Within r2SCAN meta-GGA, TiRe2 in #164 is found to have a formation energy from the elements of -0.33 eV atom⁻¹.
Within r2SCAN meta-GGA, Li2MgIn4 in #123 is found to have a formation energy from the elements of -0.21 eV atom⁻¹.
Within r2SCAN meta-GGA, WFeP2 in #194 is found to have a formation energy from the elements of -0.41 eV atom⁻¹.
Within r2SCAN+rVV10, magnesium orthoborate in #167 is found to have a formation energy from the elements of -2.76 eV atom⁻¹.
Within r2SCAN meta-GGA, Li4Sr3Si2N6 in #12 is found to have a formation energy from the elements of -1.07 eV atom⁻¹.
Within r2SCAN meta-GGA, Pt2ZnGe3 in #115 is found to have a formation energy from the elements of -0.36 eV atom⁻¹.
NbB12 in #225 was studied in r2SCAN meta-GGA, where its formation energy from the elements equals -0.03 eV atom⁻¹.
samarium orthoantimonate in #14 was studied in r2SCAN meta-GGA, where its formation energy from the elements equals -2.59 eV atom⁻¹.
InZrN2 in #166 was studied in DFT (PBE), where its formation energy from the elements equals -0.52 eV atom⁻¹.
LaMgRhIn4 in P4/mmm was studied in DFT (PBE), where its formation energy from the elements equals -0.43 eV atom⁻¹.
Fe2P-type Pt2Ge was studied in r2SCAN meta-GGA, where its formation energy from the elements equals -0.36 eV atom⁻¹.
NaCa2N in #194 was studied in r2SCAN meta-GGA, where its formation energy from the elements equals -0.67 eV atom⁻¹.